Within r2SCAN+U+rVV10, TlCrCl3 (space group C2/c) is found to have a volume of 24.3 Å^3/atom.